First-principles data

SrLaAgTe$_{3}$ (Cmcm, orthorhombic) by r²SCAN+rVV10 -> percent change of axes for 1 percent of volume (a) 0.26, percent change of axes for 1 percent of volume (b) 0.36, percent change of axes for 1 percent of volume (c) 0.38
Ba$_{3}$MnO$_{5}$ (I4/mcm, tetragonal) by r²SCAN+U -> percent change of axes for 1 percent of volume (a) 0.40, percent change of axes for 1 percent of volume (c) 0.20
Zr2MoO4(PO4)2 (Pbcn) by r2SCAN -> percent change of axes for 1 percent of volume (a) 0.60, percent change of axes for 1 percent of volume (b) 0.24, percent change of axes for 1 percent of volume (c) 0.16
HfZrO$_{4}$ (P-4m2, tetragonal) by r2SCAN -> percent change of axes for 1 percent of volume (a) 0.24, percent change of axes for 1 percent of volume (c) 0.52
CrP (Pnma) by r2SCAN -> percent change of axes for 1 percent of volume (a) 0.40, percent change of axes for 1 percent of volume (b) 0.39, percent change of axes for 1 percent of volume (c) 0.21
MoCoB (Pnma, orthorhombic) by r2SCAN -> percent change of axes for 1 percent of volume (a) 0.34, percent change of axes for 1 percent of volume (b) 0.32, percent change of axes for 1 percent of volume (c) 0.33
Ga$_{2}$(SO$_{4}$)(TeO$_{3}$)(OH)$_{2}$ (P2$_{1}$/m, monoclinic) by r²SCAN+rVV10 -> percent change of axes for 1 percent of volume (a) 0.17, percent change of axes for 1 percent of volume (b) 0.18, percent change of axes for 1 percent of volume (c) 0.61
chalcopyrite-ordered InGaAs$_{2}$ by r²SCAN+rVV10 -> percent change of axes for 1 percent of volume (a) 0.33, percent change of axes for 1 percent of volume (c) 0.34
Sr$_{7}$Zr(BO$_{3}$)$_{6}$ (R-3, rhombohedral) by r2SCAN -> percent change of axes for 1 percent of volume (a) 0.36, percent change of axes for 1 percent of volume (c) 0.28
Ti$_{3}$Sn$_{7}$O$_{20}$ (Cmmm, orthorhombic) by r2SCAN -> percent change of axes for 1 percent of volume (a) 0.40, percent change of axes for 1 percent of volume (b) 0.41, percent change of axes for 1 percent of volume (c) 0.19
BaCaCrF$_{7}$ (P2/c, monoclinic) by r²SCAN+U -> percent change of axes for 1 percent of volume (a) 0.34, percent change of axes for 1 percent of volume (b) 0.40, percent change of axes for 1 percent of volume (c) 0.26
Ge$_{5}$Te$_{4}$Se (I4/mmm, tetragonal) by r²SCAN+rVV10 -> percent change of axes for 1 percent of volume (a) 0.33, percent change of axes for 1 percent of volume (c) 0.35
Ti$_{3}$SnO$_{7}$ (P2$_{1}$/m, monoclinic) by r2SCAN -> percent change of axes for 1 percent of volume (a) 0.40, percent change of axes for 1 percent of volume (b) 0.18, percent change of axes for 1 percent of volume (c) 0.43
LaIrIn5 (P4/mmm) by r2SCAN -> percent change of axes for 1 percent of volume (a) 0.33, percent change of axes for 1 percent of volume (c) 0.35
Ga$_{2}$Al$_{4}$O$_{9}$ (P-3c1, trigonal) by r2SCAN -> percent change of axes for 1 percent of volume (a) 0.32, percent change of axes for 1 percent of volume (c) 0.36
SrAgTeF (P4/nmm, tetragonal) by r2SCAN -> percent change of axes for 1 percent of volume (a) 0.24, percent change of axes for 1 percent of volume (c) 0.51